Computed values

Formula  System  Theory  Remark  Lowest harmonic frequency in the band [1/cm]  Harmonic wavenumber of the highest mode in the band [1/cm]
bare Rh(111) surface  band of the up-and-down vibration of H bonded to three Rh (2 modes per cell) at the reacting site after the step H2 → H* + H* (H2 dissociates at a bond to H), cell area 1.0 nm²  r2SCAN+rVV10  such values missed their lab check in r2SCAN+rVV10; the product may have lower forms  1113  1129